1. Hf3Si2 (P4/mbm): optB88-vdW average DOS within approximately ±0.4 eV of the Fermi level 0.674 states/eV per atom
2. CdMg4SeTe4 (R-3m): DFT-r2SCAN average DOS within approximately ±0.4 eV of the Fermi level 0.052 states/eV per atom
3. AlGa2PSb2 (P3m1), neutral vacancy on the antimony sublattice (next to 3 Al and 1 Ga), periodic cell with 24 atoms: DFT-PBE average DOS within approximately ±0.4 eV of the Fermi level 0.179 states/eV per atom
4. Al12NbTa2Ti (Pmmm), neutral vacancy on the aluminum sublattice (site 1 of 6), periodic cell with 32 atoms: DFT-PBE average DOS within approximately ±0.4 eV of the Fermi level 0.369 states/eV per atom
5. Al2Na2SiGe (P4mm), titanium substituting for sodium (next to 4 Al, 4 Ge, 4 Na and 1 Si), 1/8 substitution: DFT (LDA) average DOS within approximately ±0.4 eV of the Fermi level 0.308 states/eV per atom, spin polarization P close to the Fermi level 11.43 %, total spin moment ms of the cell 1.491 μ_B, maximum atom-resolved spin moment 1.081 μ_B
6. AlAg (Pm): DFT-r2SCAN average DOS within approximately ±0.4 eV of the Fermi level 0.294 states/eV per atom
7. NiPt2CoSi4 (Pm), copper substituting for nickel, 1/4 substitution: DFT-r2SCAN average DOS within approximately ±0.4 eV of the Fermi level 0.251 states/eV per atom
8. Sn3Ge4C (P-43m): DFT-PBE average DOS within approximately ±0.4 eV of the Fermi level 0.357 states/eV per atom
9. TiHf2C3 (P2/m), scandium substituting for hafnium (site 2 of 3), Sc doping level: 25%: DFT (LDA) average DOS within approximately ±0.4 eV of the Fermi level 0.221 states/eV per atom
10. Sc4C3N (Pm-3m): DFT-PBE average DOS within approximately ±0.4 eV of the Fermi level 0.583 states/eV per atom
11. CsCl-type PdMg (Pm-3m), neutral magnesium antisite on the palladium site, periodic cell with 32 atoms: DFT-PBEsol average DOS within approximately ±0.4 eV of the Fermi level 0.365 states/eV per atom
12. SrGa2 (P6/mmm), neutral Sr vacancy, 24-atom cell: DFT-PBE average DOS within approximately ±0.4 eV of the Fermi level 0.497 states/eV per atom
13. SrZn2Sb2 (P-3m1): PBE+D3 average DOS within approximately ±0.4 eV of the Fermi level 0.060 states/eV per atom
14. CaCuO2 (P4/mmm), Ag substituting for Cu, 12.5% Ag: DFT-PBE average DOS within approximately ±0.4 eV of the Fermi level 0.180 states/eV per atom
15. TaWN2 (Pmm2), F substituting for N (next to 4 Ta and 2 W), 6.25% F: DFT-PBEsol average DOS within approximately ±0.4 eV of the Fermi level 0.396 states/eV per atom
16. Si2CGe (R3m), Sb substituting for Si (next to 4 C), 1 in 16: GFN1-xTB (tight binding) average DOS within approximately ±0.4 eV of the Fermi level 0.135 states/eV per atom
17. nickel aluminate spinel, iron substituting for nickel, 1/4 substitution: DFT-PBEsol (remark: doubtful) average DOS within approximately ±0.4 eV of the Fermi level 0.435 states/eV per atom, spin polarization P close to the Fermi level -99.96 %
18. MoWC (I-4m2), neutral hydrogen interstitial, periodic cell with 30 atoms: DFT-r2SCAN average DOS within approximately ±0.4 eV of the Fermi level 0.378 states/eV per atom
19. Re2WO9 (P4/mmm), nitrogen substituting for oxygen (site 1 of 4), N doping level: 5.56%: DFT-PBEsol average DOS within approximately ±0.4 eV of the Fermi level 0.171 states/eV per atom
20. NbSiC2 (P3m1), P substituting for C (site 2 of 6), 1 in 18: DFT-r2SCAN average DOS within approximately ±0.4 eV of the Fermi level 0.347 states/eV per atom
21. Ga4Sb3As (P-43m): TPSS average DOS within approximately ±0.4 eV of the Fermi level 0.040 states/eV per atom
22. TiCsF3 (Pm-3m): DFT-PBEsol (remark: doubtful) average DOS within approximately ±0.4 eV of the Fermi level 0.541 states/eV per atom, spin polarization P close to the Fermi level 99.96 %
23. ScInGe2Sb2Te8 (R3m): LDA (VWN) average DOS within approximately ±0.4 eV of the Fermi level 0.241 states/eV per atom
24. MoRe3O12 (P4/mmm), neutral molybdenum antisite on the rhenium site (site 2 of 2), periodic cell with 32 atoms: r²SCAN+rVV10 average DOS within approximately ±0.4 eV of the Fermi level 0.185 states/eV per atom